DFT results

Compound & Symmetry & System & Functional & Remark & Result \\
\hline
rhombohedral Fe17 Sc2 & R$\bar{3}$m, #166 & - & MACE-MPA-0 (machine-learned potential) & - & shear modulus (Hill average) 69.28 GPa; Young's modulus (Hill average) 169.5 GPa; elastic constant C11 192.0 GPa; elastic constant C12 46.96 GPa; elastic constant C13 59.92 GPa; elastic constant C33 203.7 GPa \\
TiNb2Mo3 & Cmmm & - & PBEsol+DMFT & - & calculated band gap 0.00 eV \\
cubic In1 Ir1 Li1 Nb1 & F$\bar{4}$3m, #216 & - & PBEsol+DMFT & - & largest lasting moment of a d shell in the paramagnet 0.000 μB; largest instantaneous moment of a d shell 1.731 μB \\
orthorhombic Cl2 Li5 N1 & Immm, #71 & - & LAK & - & formation energy -1.29 eV/atom \\
Rh5Al3 & Cmmm & +1% biaxial strain in the (001) plane & r2SCAN meta-GGA & - & longest distance from Al to its first shell of neighbours 3.240 Å; strain normal to the (001) plane -0.909 % \\
rhombohedral Ge1 Pt4 S5 & R$\bar{3}$m, #166 & - & PET-OMat-S (machine-learned potential) & - & lowest optical phonon at the zone centre (negative if imaginary) -111.1 cm⁻¹ \\
trigonal Co1 F6 Na1 Rh1 & P312, #149 & - & DFT (PBEsol) & - & formation energy -1.82 eV/atom \\
monoclinic C$_{10}$H$_{8}$I$_{2}$N$_{2}$Pt & C2/c, #15 & - & r2SCAN+D3(BJ) & doubtful & hole mass (harmonic mean over directions) 3.059 m_e \\
cubic Al1 Se2 & Pa$\bar{3}$, #205 & - & r2SCAN+D3(BJ) & - & formation energy -0.59 eV/atom \\
tetragonal Co2 Si2 V1 & I4/mmm, #139 & with the lattice vectors of Co$_{2}$ZrSi$_{2}$ & WC & - & density of states within about 0.2 eV of the Fermi level 1.048 states/eV per atom; spin polarisation near the Fermi level 42.83 %; largest spin moment on one atom 1.142 μB \\
hexagonal Au2 Bi1 Sn1 & P$\bar{6}$m2, #187 & - & PET-OMat-S (machine-learned potential) & - & lowest optical phonon at the zone centre (negative if imaginary) 45.77 cm⁻¹ \\
trigonal Au1 Co1 Pd2 Sn2 & P3m1, #156 & - & r2SCAN meta-GGA & - & density 11.91 g/cm³; mean distance to the nearest neighbour 2.663 Å; lattice constant a 4.483 Å; lattice constant c 5.658 Å; mean distance from the Co site to its 11 nearest neighbours 2.825 Å \\
CuGa2Te4 & Aem2 & - & r2SCAN+rVV10 & - & density of states within about 0.4 eV of the Fermi level 0.429 states/eV per atom; energy relative to the I-42m order 5.691 meV/atom \\
orthorhombic Mg1 O3 Ta1 & Cmcm, #63 & - & SevenNet-0 (machine-learned potential) & without LO-TO splitting & highest zone-center phonon 835 cm-1 \\
tetragonal Al4 Mn1 Ni5 & P4/mmm, #123 & - & PET-OMat-S (machine-learned potential) & - & volume 12.1 Å³/atom \\
Co3Pt4Cu5 & P3m1 & -1.5% uniaxial strain along [11-20] & HISS & - & magnetic moment 0.50 μB/atom \\
WS3 & P-1 & - & HSE06+D3(BJ) & - & density of states within about 0.4 eV of the Fermi level 0.117 states/eV per atom \\
rhombohedral Cd1 Cl6 Ge1 & R$\bar{3}$, #148 & - & HSE06 hybrid DFT & - & formation energy -0.85 eV/atom \\
Sc2VAsO8 & Amm2 & on the lattice of Sc2NbVO8 & r2SCAN meta-GGA & - & hole mass (harmonic mean over directions) 2.110 m_e \\
tetragonal Ag1 Mn2 Sc3 & P4/mmm, #123 & - & r2SCAN meta-GGA & doubtful: it relaxed to a cell whose proportions differ from the given one's by over 8% & lowest optical phonon at the zone centre (negative if imaginary) 90.29 cm⁻¹ \\
tetragonal calcium metavanadate & P4/mmm, #123 & - & HSE06 hybrid DFT & - & density 3.945 g/cm³; mean distance to the nearest neighbour 1.909 Å; lattice constant a 3.666 Å; lattice constant c 7.452 Å; mean distance from the V site to its 6 nearest neighbours 1.848 Å \\
orthorhombic Fe3 Se1 & Cmcm, #63 & - & HSE06 hybrid DFT & - & magnetic moment 2.43 μB/atom \\
monoclinic Ag2 F14 Ti2 Zn1 & C2/m, #12 & - & SevenNet-l3i5 (machine-learned potential) & - & lowest optical phonon at the zone centre (negative if imaginary) 45.12 cm⁻¹ \\
monoclinic Ag3 P11 & Cm, #8 & -4.5% biaxial strain parallel to (001) & SCAN & - & electron effective mass 0.45 m_e \\